Ba3SrCa2Pd3Ag3 in C2, #5; r2SCAN meta-GGA; mean Sr–neighbor distance (7 nearest neighbors) 3.322 Å; mean Ca–neighbor distance (7 nearest neighbors) 3.260 Å
BaSrAu3 in Amm2, #38; r2SCAN meta-GGA; mean Sr–neighbor distance (7 nearest neighbors) 3.349 Å
SrLa3Ag2Zn2 in Cm, #8; DFT (PBEsol); mean Sr–neighbor distance (7 nearest neighbors) 3.286 Å; mean La–neighbor distance (7 nearest neighbors) 3.192 Å